First-principles data

[DFT (r2SCAN)] orthorhombic Ag2GaBO4 (space group Pmn21): magnetic moment = 0.00 μB per atom
[r2SCAN+rVV10] trigonal Li2Bi4Se7 (lithium bismuth selenide) (space group P-3m1): magnetic moment = 0.00 μB per atom
[DFT (r2SCAN)] monoclinic CoNiIr3In2 intermetallic (space group Pm) (remark: the magnetic order is undecided): magnetic moment = 0.46 μB per atom
[DFT (r2SCAN)] monoclinic YNi2Au3 intermetallic (space group Pc): magnetic moment = 0.00 μB per atom
[DFT (PBEsol)] monoclinic CaMnN2 (calcium manganese nitride) (space group P21/c) (remark: the magnetic order is undecided): magnetic moment = 0.00 μB per atom
[DFT (r2SCAN)] Ti5Mn7N2 (space group I-4m2) (remark: the magnetic order is undecided): magnetic moment = 0.00 μB per atom
[DFT (r2SCAN)] SrSc2IrO6 (space group P21): magnetic moment = 0.00 μB per atom
[DFT (r2SCAN)] trigonal CoCr3Te6 (cobalt chromium telluride) (space group P-31m): magnetic moment = 0.92 μB per atom
[r2SCAN+rVV10] orthorhombic TiTeF8 (space group P212121): magnetic moment = 0.00 μB per atom
[DFT (r2SCAN)] SrRu2Si (space group Pmma) (remark: the magnetic order is undecided): magnetic moment = 0.50 μB per atom
[DFT (r2SCAN)] AgScO2 (space group R-3m): magnetic moment = 0.00 μB per atom
[DFT (r2SCAN)] orthorhombic Re4IrC (rhenium iridium carbide) (space group Pmm2): magnetic moment = 0.00 μB per atom
[r2SCAN+U] triclinic Ti11V13O54 (titanium vanadium oxide) (space group P-1) (remark: the magnetic order is undecided): magnetic moment = 0.01 μB per atom
[DFT (r2SCAN)] hexagonal Cd2Au2S3 (cadmium gold sulfide) (space group P-6m2): magnetic moment = 0.00 μB per atom
[DFT (r2SCAN)] monoclinic PdSc2O4 (palladium scandium oxide) (space group P2/c): magnetic moment = 0.00 μB per atom
[DFT (r2SCAN)] NaAgCuAuS2 (space group Fddd): magnetic moment = 0.00 μB per atom
[DFT (r2SCAN)] V4Ni5 (space group I4/mmm): magnetic moment = 0.00 μB per atom
[r2SCAN+U+rVV10] monoclinic RuV2O6 (ruthenium vanadium oxide) (space group P21/c): magnetic moment = 0.22 μB per atom
[r2SCAN+rVV10] orthorhombic Mg4In14Sb17 (magnesium indium antimonide) (space group Imm2): magnetic moment = 0.00 μB per atom
[r2SCAN+rVV10] monoclinic Sc2SnTe5 (scandium tin telluride) (space group Cm): magnetic moment = 0.00 μB per atom
[r2SCAN+rVV10] monoclinic Ga5BiP4 (gallium bismuth phosphide) (space group Pm): magnetic moment = 0.00 μB per atom
[r2SCAN+U] orthorhombic Li5Fe3O8 (lithium iron oxide) (space group C222) (remark: the magnetic order is undecided): magnetic moment = 0.19 μB per atom
[r2SCAN+rVV10] trigonal Bi2GaSnTe6 (bismuth gallium tin telluride) (space group P-3m1): magnetic moment = 0.00 μB per atom
[r2SCAN+rVV10] trigonal ZnMnCrTe3 (zinc manganese chromium telluride) (space group P3m1): magnetic moment = 0.73 μB per atom